DFT results

Q: What does r²SCAN give for hexagonal Mn3Ge (remark: without LO-TO splitting)?
A: The top zone-centre optical mode is 275 cm-1.

Q: What does PBEsol give for Cs2MoOBr5 (I4mm) (remark: without LO-TO splitting)?
A: The top zone-centre optical mode is 959 cm-1.

Experimentally, unstrained TiO2 (rutile, P42/mnm) has a highest zone-centre phonon of 826 cm⁻¹ (single crystal, B2g mode).
Task: estimate the PET-MAD-S 1.6 (machine-learned potential) result for baddeleyite-type titania (P21/c) (under biaxial strain of +1.5% in the (001) plane) (remark: doubtful; without LO-TO splitting).
Answer: top zone-centre optical mode 788 cm-1

Q: What does PET-OMAD-S+D3(BJ) (machine-learned potential) give for Ti2Sn3S7Se3 (P3m1) (+1.5% uniaxial strain along [11-20], other dimensions held) (remark: without LO-TO splitting)?
A: The top zone-centre optical mode is 362 cm-1.

Q: What does r²SCAN give for indium titanium fluoride (InTiF5) (Imm2) (remark: without LO-TO splitting)?
A: The top zone-centre optical mode is 599 cm-1.

Q: What does PET-OMAD-S (machine-learned potential) give for Y2SiS (P4/mmm) (in the unit cell of Y2SiSe) (remark: without LO-TO splitting)?
A: The top zone-centre optical mode is 280 cm-1.

Task: estimate the PET-OMat-S (machine-learned potential) result for MgAu2Al (P63/mmc) (remark: without LO-TO splitting).
Answer: top zone-centre optical mode 262 cm-1

Q: What does PET-OMAD-S (machine-learned potential) give for ordered WSi0.75Ge1.25 (Imm2) (under 10 GPa) (remark: without LO-TO splitting)?
A: The top zone-centre optical mode is 378 cm-1.

Task: estimate the PBEsol result for In5AlP4As2 (P3m1) (+2.4% biaxial strain in the (0001) plane) (remark: without LO-TO splitting).
Answer: top zone-centre optical mode 413 cm-1

Task: estimate the r²SCAN result for TiIn3 intermetallic (I4/mmm) (remark: without LO-TO splitting).
Answer: top zone-centre optical mode 196 cm-1

Task: estimate the HSE06 result for CaCdPH (R-3m) (remark: without LO-TO splitting).
Answer: top zone-centre optical mode 1188 cm-1

Q: What does HSE06 give for KTl2AlF6 (Fm-3m) (remark: without LO-TO splitting)?
A: The top zone-centre optical mode is 560 cm-1.

Task: estimate the PET-OMAD-S (machine-learned potential) result for Ag2ZnGeS2Se2 (Fmm2) (remark: without LO-TO splitting).
Answer: top zone-centre optical mode 338 cm-1

Task: estimate the r²SCAN result for CaMgPH (R-3m) (under biaxial strain of -1% in the (11-20) plane) (remark: without LO-TO splitting).
Answer: top zone-centre optical mode 1189 cm-1

Task: estimate the HSEsol result for magnesium silver tin selenide (MgAg2SnSe4) (I-42m) (under biaxial strain of -0.5% in the (100) plane) (remark: without LO-TO splitting).
Answer: top zone-centre optical mode 283 cm-1

Task: estimate the PBEsol result for ordered Mg0.25Cd0.25Hg0.5Te (I-42m) (remark: without LO-TO splitting).
Answer: top zone-centre optical mode 243 cm-1